DFT results

Crystal & System & Theory & Remark & Segregation energy from the film's middle (negative if favorable) [eV per Be] \\
\hline
slab model of the orthorhombic Pca21 HfO$_2$ (001) surface (free-standing, 6 cation layers) & polar axis [001], 1×2 slab with 2 OH⁻ added to the positively poled face and 2 H⁺ to the negatively poled face, 1 Hf replaced by Be and 1 O removed per 52 Å² cell, Be in the outermost cation layer of the negatively poled face & PBEsol on r2SCAN+rVV10 geometries & the same calculation in r2SCAN+rVV10 missed its lab check; includes a lasting rearrangement of the host; the doped film is only metastable with the dopants in the middle & -1.964 \\